Within r2SCAN, ScZnSn in P63/mmc is found to have an electrons per atom (filled shells, Sn 5p) of 3.6 and a band centre from the Fermi level (filled shells, Sn 5p) of -3.37 eV.
Sc(NH3)2Cl3 in P-1 was studied in r2SCAN+rVV10, where its electron density of states mass equals 5.8 m_e, its effective density of conduction states at 300 K equals 3.5e+20 per cm³, its distance to the next conduction band equals 0.00 eV, its hole mass equals 10 m_e, its hole density of states mass equals 13 m_e and its effective density of valence states at 300 K equals 1.2e+21 per cm³.
Within r2SCAN+rVV10, Cs4K3BaCl8 in R-3m is found to have a calculated band gap of 0.0 eV.
Within r2SCAN, Tb4RhIn in F-43m is found to have a states at the Fermi level per eV per atom of its element (Tb 5d) of 0.61, a states at the Fermi level per eV per atom of its element (Rh 4d) of 0.16, a states at the Fermi level per eV per atom of its element (In 5s) of 0.011 and a states at the Fermi level per eV per atom of its element (In 5p) of 0.34.
Within r2SCAN, Zr3Fe8Ge in R3m is found to have a formation energy of -0.2 eV per atom.
HfPd3Al2 in P-3m1 was studied in r2SCAN, where its formation energy equals -0.8 eV per atom.
Within r2SCAN, Zr2Fe2Zn in Immm is found to have a field gradient Vzz (Zr) of -1.48 ×10²¹ V/m², a field gradient's asymmetry (Zr) of 0.79, a quadrupole coupling size (Zr) of 6.30 MHz, a highest NQR line (Zr) of 1.72 MHz, a field gradient Vzz (Fe) of -4.62 ×10²¹ V/m² and a field gradient's asymmetry (Fe) of 0.44.
Within r2SCAN, Sc2Fe5GeB2 in P4/mbm is found to have a states at the Fermi level of 0.47 per eV per atom.
LaCuSe2 in P21/c was studied in r2SCAN, where its elastic constant (C44) equals 37.3 GPa, its elastic constant (C55) equals 29.1 GPa, its elastic constant (C66) equals 42.1 GPa, its elastic constant (C15) equals 3.5 GPa, its elastic constant (C25) equals -2.9 GPa and its elastic constant (C35) equals -1.9 GPa.
Within r2SCAN, V2RhPt3 in Pmm2 is found to have a largest spin moment within a sphere of 1.07 μB.
Y5Cu4Ga in P4/mmm was studied in r2SCAN, where its elastic constant (C11) equals 118 GPa, its elastic constant (C12) equals 50.4 GPa, its elastic constant (C13) equals 52.3 GPa, its elastic constant (C33) equals 118 GPa, its elastic constant (C44) equals 38.4 GPa and its elastic constant (C66) equals 40.9 GPa.
ordered Mg0.5Zn0.5Al2 in Cmc21 was studied in r2SCAN, where its mean Bader basin volume (Mg) equals 5.9 Å³, its mean Bader basin volume (Zn) equals 20.0 Å³ and its mean Bader basin volume (Al) equals 18.5 Å³.
Within r2SCAN, Hf2Co in C2/m is found to have an interband ε2 (0.5 eV) of 84, an interband ε2 (0.75 eV) of 47, an interband ε2 (1 eV) of 37, an interband ε2 (1.25 eV) of 33, an interband ε2 (1.5 eV) of 31 and an interband ε2 (2 eV) of 24.
Tl3FeCl5 in I422 was studied in r2SCAN+U+rVV10 shifted to the HSE06 gap, where its refractive index at long wavelengths equals 2.05, its electronic permittivity equals 4.19, its refractive index at 589 nm equals 2.12, its birefringence at long wavelengths equals 0.038, its birefringence at 589 nm equals 0.046 and its Abbe number equals 20.
Within r2SCAN, SrNb3S6 in P63/mcm is found to have a colour CIELAB (L*) of 65, a colour CIELAB (a*) of -1, a colour CIELAB (b*) of -5 and a colour CIELAB (C*) of 6.
BaP15 in P-1 was studied in r2SCAN+rVV10, where its calculated band gap equals 0.0 eV.
Within r2SCAN+rVV10 shifted to the HSE06 gap, Er4O3Br4 in Pmm2 is found to have a refractive index at long wavelengths of 2.23, an electronic permittivity of 4.99, a refractive index at 589 nm of 2.57, a birefringence at long wavelengths of 0.156, a birefringence at 589 nm of 0.279 and an onset of direct absorption at 1 per μm of 2.18 eV.
YIn2Sn in P4/mmm was studied in r2SCAN, where its unscreened plasma energy of free electrons equals 6.77 eV, its least unscreened plasma energy over polarisations equals 6.66 eV, its lowest plasmon equals 12.72 eV, its plasmonic quality −ε1/ε2 at 633 nm equals 0.49, its sunlight absorbed by an opaque piece equals 26 % and its daylight through a 10 nm film equals 17 %.
Within r2SCAN, TiAu in P4/mmm is found to have a plasma frequency of 5.88 eV, a rms Fermi velocity of 5.48 ×10⁵ m/s, a resistivity times mean free path of 8.17 ×10⁻¹⁶ Ω m², a lowest plasma frequency of 5.28 eV, a highest plasma frequency of 6.15 eV and a resistivity times mean free path along best axis of 7.65 ×10⁻¹⁶ Ω m².
Within r2SCAN, Au4Zn5Al in C2/m is found to have a field gradient Vzz (Al) of 0.87 ×10²¹ V/m², a field gradient's asymmetry (Al) of 0.73, a quadrupole coupling size (Al) of 3.07 MHz and a highest NQR line (Al) of 0.849 MHz.
NaZn3(CO3)4 in R32 was studied in r2SCAN, where its plasma frequency equals 1.29 eV, its rms Fermi velocity equals 1.56 ×10⁵ m/s, its resistivity times mean free path equals 48.0 ×10⁻¹⁶ Ω m², its lowest plasma frequency equals 0.78 eV, its highest plasma frequency equals 1.47 eV and its resistivity times mean free path along best axis equals 37.6 ×10⁻¹⁶ Ω m².
ZrNb2C3 in Immm was studied in r2SCAN, where its absorption of a small sphere in water (400 to 700 nm) equals 15 μm²/μm³ and its absorption of a small sphere in water (700 to 1350 nm) equals 9.7 μm²/μm³.
Within r2SCAN, AgAuIn2O4 in P-6m2 is found to have a field gradient Vzz (Ag) of -21.6 ×10²¹ V/m², a field gradient's asymmetry (Ag) of 0.00, a field gradient Vzz (In) of 8.80 ×10²¹ V/m², a field gradient's asymmetry (In) of 0.00, a quadrupole coupling size (In) of 164 MHz and a highest NQR line (In) of 27.4 MHz.
Rb3Ca2Br7 in I4/mmm was studied in r2SCAN+rVV10, where its electron density of states mass equals 0.39 m_e, its effective density of conduction states at 300 K equals 6e+18 per cm³, its distance to the next conduction band equals 0.33 eV, its hole mass equals 3.5 m_e, its hole density of states mass equals 4.6 m_e and its effective density of valence states at 300 K equals 2.5e+20 per cm³.
Within HSE06, Sm2UO6 in Immm (remark: 4f levels left out) is found to have a calculated band gap of 3.1 eV.
Within r2SCAN+U, cobalt pyroarsenate in P-1 is found to have an electron density of states mass of 0.40 m_e, an effective density of conduction states at 300 K of 6.4e+18 per cm³, a distance to the next conduction band of its spin of 0.52 eV, a hole mass of 15 m_e, a hole density of states mass of 6.7 m_e and an effective density of valence states at 300 K of 4.4e+20 per cm³.
PrSbO4 in P21/c was studied in HSE06 (remark: 4f levels left out), where its calculated band gap equals 4.1 eV.
Sc2NiRh in Fm-3m was studied in r2SCAN, where its interband ε2 (3 eV) equals 8.4 and its interband ε2 (5 eV) equals 10.
Within r2SCAN+rVV10 shifted to the HSE06 gap, NaAuNpSe3 in Cmcm is found to have a refractive index at 589 nm (along a) of 3.04, a refractive index at 589 nm (along b) of 2.89 and a refractive index at 589 nm (along c) of 3.30.
Within r2SCAN, YPt2Zn3 in P6/mmm is found to have a states at the Fermi level of 0.44 per eV per atom.
RbSr3Br7 in C2/m was studied in r2SCAN+rVV10, where its electron mass (along [10−1]) equals 0.34 m_e and its electron mass (across that direction) equals 0.39 m_e.
Within r2SCAN, LaNiIr in Imma is found to have a reflectance (450 nm) of 50 %, a reflectance (550 nm) of 51 %, a reflectance (633 nm) of 60 % and a reflectance (650 nm) of 62 %.